DFT results

Compound & Case & Method & Remark & Work function Φ [eV] \\
\hline
SbGaSe2Te & sheet & DFT (PBEsol) & - & 5.41 \\
TiPO$_{3}$ & 2D sheet & WC & - & 4.61 \\
NbSeS & 2D sheet, on the lattice of MoSeS & DFT (PBE) & doubtful & 5.50 \\
SnGeTe4 & sheet & DFT (PBE) & - & 4.90 \\
NbS2 & sheet & DFT (PBEsol) & - & 5.36 \\
SnSTe & 2D sheet & HSE06 hybrid DFT & doubtful: this k-mesh is coarse for a metal & 5.70 \\
WVSe$_{2}$Te$_{2}$ & 2D sheet, on the lattice of WMoSe2Te2 & DFT (PBEsol) & doubtful & 4.76 \\
Ti$_{2}$Pt$_{2}$S$_{4}$Te$_{3}$Se & 2D sheet, on the lattice of Sn2Pt2S4Te3Se & WC & doubtful & 5.00 \\
W$_{4}$Te$_{3}$S$_{5}$ & 2D sheet, -0.75% biaxial strain in its plane & DFT (PBEsol) & doubtful & 5.05 \\
ReMoS$_{2}$Se$_{2}$ & 2D sheet, +0.5% biaxial strain in its plane & DFT (PBE) & doubtful & 4.07 \\
MoReSe$_{4}$ & 2D sheet, +0.8% uniaxial strain in its plane, at right angles to a shortest lattice vector & DFT-LDA & - & 4.64 \\
GeSe2 & sheet & DFT-LDA & - & 5.68 \\
NbMoS$_{4}$ & 2D sheet & r2SCAN meta-GGA & - & 6.17 \\
MoReS$_{4}$ & 2D sheet & WC & - & 4.51 \\
ZrSeTe & 2D sheet, +1.6% uniaxial strain in its plane, at right angles to a shortest lattice vector, other dimensions held & DFT (PBEsol) & - & 4.96 \\
FeSe & sheet & DFT (PBE) & doubtful & 4.37 \\
TaMoSe$_{4}$ & 2D sheet & r²SCAN+rVV10 & - & 5.62 \\
V$_{2}$MoReS$_{8}$ & 2D sheet, +4.5% uniaxial strain in its plane, at right angles to a shortest lattice vector, other dimensions held & DFT (PBEsol) & - & 5.88 \\
WSO6 & sheet & DFT (PBEsol) & doubtful & 8.52 \\
VS$_{2}$ & 2D sheet & DFT (PBE) & doubtful & 5.56 \\
HfMoTe$_{4}$ & 2D sheet & DFT (PBE) & - & 5.09 \\
NbWS4 & sheet, +2.4% biaxial strain in its plane & MS2 & - & 6.10 \\
Ge$_{2}$P$_{2}$Te & 2D sheet, +2.4% biaxial strain in its plane & DFT (PBEsol) & - & 5.02 \\
CrTaSe4 & sheet, +1.6% uniaxial strain along a shortest lattice vector & optB88-vdW & - & 5.40 \\